an O vacancy near the interface of amorphous SiO2 on rutile SnO2(101) (1.9 Å into the rutile SnO2 from interface 1, total charge +1, reaction: H in the O vacancy → the vacancy + H on a nearby anion) was studied in r2SCAN + harmonic transition-state theory (remark: one path at one site in one model; a route with other bond changes is lower; only H's modes are counted; no tunnelling; not checked against measurements), where its forward kinetic isotope effect, kH/kD, at 125 °C equals 1.7, its forward kinetic isotope effect, kH/kD, at 400 °C equals 1.5, its KIE (kH/kD) of the reverse reaction at 125 °C equals 4.9 and its KIE (kH/kD) of the reverse reaction at 400 °C equals 2.5.